At the HSE06-D3(BJ) on r2SCAN+rVV10 geometries level, an AbA AbA-stacked MoS2 bilayer at 0° twist (out-of-plane pressure of 2 GPa, stacking labeled bottom to top, anions in uppercase) (remark: not checked against measurements; sensitive to the layer spacing, which this method didn't relax) shows a GSFE (enthalpy) w.r.t. AbA BcB stacking of 182.42 meV per unit cell.
According to r2SCAN+rVV10, a stack of two identically oriented MoSe2 monolayers with an interlayer registry halfway between AbA BcB and AbA CaC (out-of-plane pressure of 0.5 GPa, stacking labeled bottom to top, anions in uppercase) (remark: not checked against measurements) has a GSFE (enthalpy) w.r.t. AbA BcB stacking of 18.21 meV per unit cell and a d_int (distance between the layers' facing atomic planes) of 3.292 Å.
According to LDA, a parallel bilayer of H-MoTe2 midway between AbA BcB and AbA CaC stacking (under a vertical pressure of 8 GPa, sites lettered from the bottom, anions in capitals) (remark: not checked against measurements) has a GSFE (enthalpy) w.r.t. AbA BcB stacking of 104.22 meV per unit cell and a d_int (distance between the layers' facing atomic planes) of 2.934 Å.
At the r2SCAN+rVV10 level, a parallel bilayer of WS2 with its upper layer shifted 1/6 of the cell's long diagonal from AbA AbA stacking (under a vertical pressure of 8 GPa, sites lettered from the bottom, anions in capitals, AbA BcB is at 1/3) (remark: not checked against measurements) shows a GSFE (enthalpy) w.r.t. AbA BcB stacking of 177.12 meV per unit cell, a d_int (distance between the layers' facing atomic planes) of 2.927 Å and an electrostatic potential of the top vacuum region relative to the bottom one of -29.8 mV.
According to r2SCAN+rVV10, a parallel bilayer of WSe2 with its upper layer shifted 1/6 of the cell's long diagonal from AbA AbA stacking (under a vertical pressure of 1 GPa, sites lettered from the bottom, anions in capitals, AbA BcB is at 1/3) (remark: not checked against measurements) has a GSFE (enthalpy) w.r.t. AbA BcB stacking of 62.91 meV per unit cell, a d_int (distance between the layers' facing atomic planes) of 3.478 Å and an electrostatic potential of the top vacuum region relative to the bottom one of -11.1 mV.